Computed values

[DD-PBE0] Tl2PdClBr3 (space group #38), V(Br)⁰ (site 2 of 2), calculated in a cell of 28 atoms (remark: doubtful): calculated max. energy gap near EF = 2.364 eV
[r²SCAN+D3(BJ)-ATM] CsRbTe (space group #216): calculated max. energy gap near EF = 2.234 eV, calculated occupied-unoccupied gap = 2.234 eV
[hybrid DFT (HSE06)] Ga4Al3As7 (space group P1): calculated max. energy gap near EF = 1.964 eV, calculated occupied-unoccupied gap = 1.964 eV
[RS-DDH] strontium orthogermanate (space group #70), Si(Ge), 1/4 substitution: calculated max. energy gap near EF = 6.652 eV, calculated occupied-unoccupied gap = 6.652 eV